We ran r2SCAN with spin–orbit coupling + Boltzmann transport with a constant relaxation time on LaRhSi3 [I4mm] (r2SCAN structure) (remark: the same calculation in r2SCAN missed its lab check on Hall coefficients for a constant mean free path) and found that its low-field Hall coefficient R0 for H ∥ a at T = 295 K is 1.21 ×10⁻¹⁰ m³/C, its low-field ordinary RH (295 K, H ∥ c) is 3.80 ×10⁻¹⁰ m³/C and its low-field ordinary Hall constant at 295 K, averaged over field directions (positive if hole-like) is 2.08 ×10⁻¹⁰ m³/C.
We ran r2SCAN with spin–orbit coupling + Boltzmann transport with a constant relaxation time on yttrium ruthenium boride (YRuB2) [No. 62] (r²SCAN meta-GGA geometry, axes labelled c, a, b from longest to shortest) (remark: the same calculation in r2SCAN missed its lab check on Hall coefficients for a constant mean free path) and found that its low-field Hall coefficient R0 for H ∥ a at T = 295 K is 7.82 ×10⁻¹⁰ m³/C, its weak-field ordinary Hall coefficient at 295 K with the magnetic field along the b axis is 8.47 ×10⁻¹⁰ m³/C, its low-field ordinary RH (295 K, H ∥ c) is 4.97 ×10⁻¹⁰ m³/C and its low-field ordinary Hall constant at 295 K, averaged over field directions (positive if hole-like) is 7.08 ×10⁻¹⁰ m³/C.
When LaAl intermetallic [No. 63] (DFT structure at the r2SCAN level, a axis longest and c shortest) is calculated with PBEsol + Boltzmann transport with a constant mean free path (remark: the same calculation in r2SCAN missed its lab check; so anisotropic that a polycrystal's value can lie far from the mean), the low-field Hall coefficient R0 for H ∥ a at T = 295 K is -9.77 ×10⁻¹⁰ m³/C, the weak-field ordinary Hall coefficient at 295 K with the magnetic field along the b axis is 10.5 ×10⁻¹⁰ m³/C, the low-field ordinary RH (295 K, H ∥ c) is -8.43 ×10⁻¹⁰ m³/C and the low-field ordinary Hall constant at 295 K, averaged over field directions (positive if hole-like) is -2.56 ×10⁻¹⁰ m³/C.
We ran PBEsol + Boltzmann transport with a constant relaxation time on LaMg3 [Fm-3m] (r2SCAN structure) (remark: the same calculation in r2SCAN missed its lab check on Hall coefficients for a constant mean free path) and found that its ordinary RH at 295 K (low-field limit, negative if electron-like) is -3.08 ×10⁻¹⁰ m³/C.
We ran r2SCAN + Boltzmann transport with electron-phonon scattering on LiPtGa2 [Fm-3m] (remark: this method missed its lab check on Hall coefficients for a constant mean free path) and found that its ordinary RH at 295 K (low-field limit, negative if electron-like) is 1.22 ×10⁻¹⁰ m³/C and its μ_Hall (T = 295 K, e-ph scattering only) is 11 cm2/V·s.
We ran LAK + Boltzmann transport with a constant relaxation time on CsCl-type HgLi [No. 221] (after r2SCAN structural relaxation) (remark: the same calculation in r2SCAN missed its lab check on Hall coefficients for a constant mean free path) and found that its ordinary RH at 295 K (low-field limit, negative if electron-like) is -0.955 ×10⁻¹⁰ m³/C.
When La4Si4I3 [No. 12] (r2SCAN-relaxed structure, b < c < a) is calculated with PBEsol + Boltzmann transport with a constant mean free path (remark: the same calculation in r2SCAN missed its lab check; without dispersion, so weakly bound layers or chains may lie too far apart; may not be converged; so anisotropic that a polycrystal's value can lie far from the mean), the low-field ordinary Hall constant at 295 K, averaged over field directions (positive if hole-like) is -16.5 ×10⁻¹⁰ m³/C.
When scandium palladium germanide (ScPdGe) [No. 189] (after r2SCAN structural relaxation) is calculated with LAK + Boltzmann transport with a constant relaxation time (remark: the same calculation in r2SCAN missed its lab check on Hall coefficients for a constant mean free path), the low-field Hall coefficient R0 for H ∥ a at T = 295 K is 1.42 ×10⁻¹⁰ m³/C, the low-field ordinary RH (295 K, H ∥ c) is 0.635 ×10⁻¹⁰ m³/C and the low-field ordinary Hall constant at 295 K, averaged over field directions (positive if hole-like) is 1.16 ×10⁻¹⁰ m³/C.
When MgIr3Si7 [R-3c] (r2SCAN structure) is calculated with LAK + Boltzmann transport with a constant mean free path (remark: the same calculation in r2SCAN missed its lab check), the low-field Hall coefficient R0 for H ∥ a at T = 295 K is 6.76 ×10⁻¹⁰ m³/C, the low-field ordinary RH (295 K, H ∥ c) is 9.13 ×10⁻¹⁰ m³/C and the low-field ordinary Hall constant at 295 K, averaged over field directions (positive if hole-like) is 7.55 ×10⁻¹⁰ m³/C.
When Heusler PbPd2Y (after r2SCAN structural relaxation) is calculated with LAK + Boltzmann transport with a constant relaxation time (remark: the same calculation in r2SCAN missed its lab check on Hall coefficients for a constant mean free path; the lattice has imaginary phonons at 295 K in one or more functionals), the ordinary RH at 295 K (low-field limit, negative if electron-like) is 2.87 ×10⁻¹⁰ m³/C.
We ran HSE06 + Boltzmann transport with a constant mean free path on Pt5ZnP [P4/mmm] (r2SCAN structure) (remark: the same calculation in r2SCAN missed its lab check) and found that its low-field Hall coefficient R0 for H ∥ a at T = 295 K is 5.10 ×10⁻¹⁰ m³/C, its low-field ordinary RH (295 K, H ∥ c) is 1.66 ×10⁻¹⁰ m³/C and its low-field ordinary Hall constant at 295 K, averaged over field directions (positive if hole-like) is 3.95 ×10⁻¹⁰ m³/C.
We ran r2SCAN with spin–orbit coupling + Boltzmann transport with a constant mean free path on hafnium nickel silicide (Hf2Ni3Si4) [No. 64] (r2SCAN-relaxed structure, a < c < b) (remark: the same calculation in r2SCAN missed its lab check; a component's sign depends on the scattering that is assumed; so anisotropic that a polycrystal's value can lie far from the mean) and found that its low-field Hall coefficient R0 for H ∥ a at T = 295 K is 8.44 ×10⁻¹⁰ m³/C, its weak-field ordinary Hall coefficient at 295 K with the magnetic field along the b axis is 2.13 ×10⁻¹⁰ m³/C, its low-field ordinary RH (295 K, H ∥ c) is -1.40 ×10⁻¹⁰ m³/C and its low-field ordinary Hall constant at 295 K, averaged over field directions (positive if hole-like) is 3.06 ×10⁻¹⁰ m³/C.
We ran PBEsol + Boltzmann transport with a constant mean free path on nickel tin phosphide (Ni2SnP) [No. 62] (r2SCAN-relaxed structure, b < c < a) (remark: the same calculation in r2SCAN missed its lab check; so anisotropic that a polycrystal's value can lie far from the mean) and found that its low-field Hall coefficient R0 for H ∥ a at T = 295 K is 4.20 ×10⁻¹⁰ m³/C, its weak-field ordinary Hall coefficient at 295 K with the magnetic field along the b axis is -1.47 ×10⁻¹⁰ m³/C, its low-field ordinary RH (295 K, H ∥ c) is 0.793 ×10⁻¹⁰ m³/C and its low-field ordinary Hall constant at 295 K, averaged over field directions (positive if hole-like) is 1.18 ×10⁻¹⁰ m³/C.
When HfIr3B4 [P63/m] (r2SCAN structure) is calculated with LAK + Boltzmann transport with a constant relaxation time (remark: the same calculation in r2SCAN missed its lab check on Hall coefficients for a constant mean free path; so anisotropic that a polycrystal's value can lie far from the mean), the low-field Hall coefficient R0 for H ∥ a at T = 295 K is -6.30 ×10⁻¹⁰ m³/C, the low-field ordinary RH (295 K, H ∥ c) is 0.163 ×10⁻¹⁰ m³/C and the low-field ordinary Hall constant at 295 K, averaged over field directions (positive if hole-like) is -4.15 ×10⁻¹⁰ m³/C.
When trigonal platinum dibismuthide [No. 157] (after r2SCAN structural relaxation) is calculated with PBEsol + Boltzmann transport with a constant mean free path (remark: the same calculation in r2SCAN missed its lab check; without dispersion, so weakly bound layers or chains may lie too far apart), the low-field Hall coefficient R0 for H ∥ a at T = 295 K is 7.39 ×10⁻¹⁰ m³/C, the low-field ordinary RH (295 K, H ∥ c) is 7.10 ×10⁻¹⁰ m³/C and the low-field ordinary Hall constant at 295 K, averaged over field directions (positive if hole-like) is 7.29 ×10⁻¹⁰ m³/C.
When hcp sodium (after r2SCAN structural relaxation) is calculated with r2SCAN + Boltzmann transport with a constant relaxation time (remark: this method missed its lab check on Hall coefficients for a constant mean free path), the low-field Hall coefficient R0 for H ∥ a at T = 295 K is -2.35 ×10⁻¹⁰ m³/C, the low-field ordinary RH (295 K, H ∥ c) is -2.36 ×10⁻¹⁰ m³/C and the low-field ordinary Hall constant at 295 K, averaged over field directions (positive if hole-like) is -2.35 ×10⁻¹⁰ m³/C.
We ran r2SCAN + Boltzmann transport with a constant mean free path on B32 ZnLi (after r2SCAN structural relaxation) (remark: this method missed its lab check) and found that its ordinary RH at 295 K (low-field limit, negative if electron-like) is 0.508 ×10⁻¹⁰ m³/C.
When Pd3TlH [Pm-3m] (r2SCAN structure) is calculated with LAK + Boltzmann transport with a constant mean free path (remark: the same calculation in r2SCAN missed its lab check; the mean Hall coefficient's sign depends on the scattering that is assumed), the ordinary RH at 295 K (low-field limit, negative if electron-like) is -1.20 ×10⁻¹⁰ m³/C.
When Cs [Im-3m] (r2SCAN structure) is calculated with HSE06 + Boltzmann transport with a constant mean free path (remark: the same calculation in r2SCAN missed its lab check), the ordinary RH at 295 K (low-field limit, negative if electron-like) is -7.65 ×10⁻¹⁰ m³/C.
When Mo3Ir [Pm-3n] (r2SCAN structure) is calculated with r2SCAN + Boltzmann transport with a constant mean free path (remark: this method missed its lab check; the lattice has imaginary phonons at 295 K in one or more functionals; the mean Hall coefficient's sign depends on the scattering that is assumed; the bands' parts of the mean Hall coefficient nearly cancel, so unequal scattering could change even its sign), the ordinary RH at 295 K (low-field limit, negative if electron-like) is 0.470 ×10⁻¹⁰ m³/C.
When Heusler YAu2In [Fm-3m] (r2SCAN structure) is calculated with r2SCAN with spin–orbit coupling + Boltzmann transport with a constant relaxation time (remark: the same calculation in r2SCAN missed its lab check on Hall coefficients for a constant mean free path; the mean Hall coefficient's sign depends on the scattering that is assumed), the ordinary RH at 295 K (low-field limit, negative if electron-like) is -1.12 ×10⁻¹⁰ m³/C.
When PtGa intermetallic [No. 198] (after r2SCAN structural relaxation) is calculated with LAK + Boltzmann transport with a constant mean free path (remark: the same calculation in r2SCAN missed its lab check), the ordinary RH at 295 K (low-field limit, negative if electron-like) is 13.7 ×10⁻¹⁰ m³/C.
We ran r2SCAN + Boltzmann transport with a constant relaxation time on HfRhGe [Pnma] (r2SCAN structure, axes b < a < c) (remark: this method missed its lab check on Hall coefficients for a constant mean free path) and found that its low-field Hall coefficient R0 for H ∥ a at T = 295 K is -0.101 ×10⁻¹⁰ m³/C, its weak-field ordinary Hall coefficient at 295 K with the magnetic field along the b axis is 2.36 ×10⁻¹⁰ m³/C, its low-field ordinary RH (295 K, H ∥ c) is 1.97 ×10⁻¹⁰ m³/C and its low-field ordinary Hall constant at 295 K, averaged over field directions (positive if hole-like) is 1.41 ×10⁻¹⁰ m³/C.
When Heusler LuNi2Sn [Fm-3m] (r2SCAN structure) is calculated with LAK + Boltzmann transport with a constant relaxation time (remark: the same calculation in r2SCAN missed its lab check on Hall coefficients for a constant mean free path), the ordinary RH at 295 K (low-field limit, negative if electron-like) is 4.16 ×10⁻¹⁰ m³/C.